With hybrid DFT (HSE06), we obtain for Lu2HfS5 (P-1, No. 2) a calculated smallest direct band-gap energy E_g,dir of 2.82 eV and a calculated band-gap energy (incl. SOC) of 2.57 eV.
Calculations on K2TiGeO5 (P4/nmm) with hybrid DFT (HSE06) yield a calculated smallest direct band-gap energy E_g,dir of 5.12 eV and a calculated band-gap energy (incl. SOC) of 4.99 eV.
Calculations on Rb5SnF4 (I-4, No. 82) with hybrid DFT (HSE06) yield a calculated smallest direct band-gap energy E_g,dir of 2.61 eV and a calculated band-gap energy (incl. SOC) of 2.55 eV.
Calculations on ordered Mg0.25Cd0.5Zn0.25Se (I-4, No. 82) with hybrid DFT (HSE06) yield a calculated smallest direct band-gap energy E_g,dir of 2.18 eV and a calculated band-gap energy (incl. SOC) of 2.05 eV.
Calculations on SrCa(SO4)2 (P-1) with hybrid DFT (HSE06) yield a calculated smallest direct band-gap energy E_g,dir of 8.01 eV, a density of 3.20 g cm⁻³ and an energy relative to competing phases of 2 meV per atom.
With hybrid DFT (HSE06), we obtain for Hf2O(AsO4)2 (Cmce, No. 64) a calculated smallest direct band-gap energy E_g,dir of 6.15 eV and a calculated band-gap energy (incl. SOC) of 6.14 eV.
With HSE06+D3, we obtain for Cs4TaAsS3 (P1) a calculated smallest direct band-gap energy E_g,dir of 2.78 eV and a density of 4.68 g cm⁻³.
Calculations on OsPt3Sb3As3Te2 (P2_1, No. 4) with hybrid DFT (HSE06) yield a calculated smallest direct band-gap energy E_g,dir of 0.71 eV and a calculated band-gap energy (incl. SOC) of 0.44 eV.
With hybrid DFT (HSE06), we obtain for WTeO5 (P2_1, No. 4) a calculated smallest direct band-gap energy E_g,dir of 2.76 eV and a calculated band-gap energy (incl. SOC) of 2.69 eV.
Calculations on Cd2RuCl6 (C2/m, No. 12) with hybrid DFT (HSE06) yield a calculated smallest direct band-gap energy E_g,dir of 3.28 eV.
Calculations on BeSiN2 (P4_12_12, No. 92) with hybrid DFT (HSE06) yield a calculated smallest direct band-gap energy E_g,dir of 6.63 eV, a density of 3.14 g cm⁻³ and an energy relative to competing phases of 28 meV per atom. When BeSiN2 (wurtzite, P63mc) is measured, the density is 3.24 g/cm³ (X-ray density).
With hybrid DFT (HSE06), we obtain for RaSr2(O2)3 (C2/m, No. 12) a calculated smallest direct band-gap energy E_g,dir of 4.24 eV and a calculated band-gap energy (incl. SOC) of 4.25 eV.
Calculations on Ba2CdAs2 (Ibam, No. 72) with hybrid DFT (HSE06) yield a calculated smallest direct band-gap energy E_g,dir of 1.44 eV.
Calculations on TlBa2ReO6 (C2/m, No. 12) with hybrid DFT (HSE06) yield a calculated smallest direct band-gap energy E_g,dir of 2.93 eV.
With DFT (r2SCAN), we obtain for wurtsalt ZnZrN2 (P3m1, No. 156) a calculated smallest direct band-gap energy E_g,dir of 3.10 eV.
Calculations on Mg2AsCl (I-42d, No. 122) with HSE06+D3 yield a calculated smallest direct band-gap energy E_g,dir of 2.49 eV, a calculated band-gap energy (incl. SOC) of 2.20 eV, a density of 2.64 g cm⁻³ and an energy relative to competing phases of 252 meV per atom.
With hybrid DFT (HSE06), we obtain for Ag12Re4O16Te3Se (R3) a calculated smallest direct band-gap energy E_g,dir of 2.11 eV and a calculated band-gap energy (incl. SOC) of 1.91 eV.
Calculations on KB21H18 (P6_3/m, No. 176) with hybrid DFT (HSE06) yield a calculated smallest direct band-gap energy E_g,dir of 5.42 eV.
With hybrid DFT (HSE06), we obtain for ScZr2Ir3SnTe2 (Cm, No. 8) a calculated smallest direct band-gap energy E_g,dir of 1.24 eV.
Calculations on Ce3ThO8 (Pm-3m, No. 221) with hybrid DFT (HSE06) yield a calculated smallest direct band-gap energy E_g,dir of 3.38 eV.
With hybrid DFT (HSE06), we obtain for MgCdAlSi2N5 (P2_1, No. 4) a calculated smallest direct band-gap energy E_g,dir of 4.28 eV, a calculated band-gap energy (incl. SOC) of 3.86 eV, a density of 4.36 g cm⁻³ and an energy relative to competing phases of 62 meV per atom.
With hybrid DFT (HSE06), we obtain for Pr2Ti3O9 (Pnma) (remark: 4f levels left out) a calculated smallest direct band-gap energy E_g,dir of 3.86 eV.
With r2SCANh, we obtain for Sr3Pr4O9 (P-3m1, No. 164) (remark: 4f levels left out) a calculated smallest direct band-gap energy E_g,dir of 5.16 eV.
Calculations on Ba9Sc2Si6O24 (R-3, No. 148) with hybrid DFT (HSE06) yield a calculated smallest direct band-gap energy E_g,dir of 6.42 eV.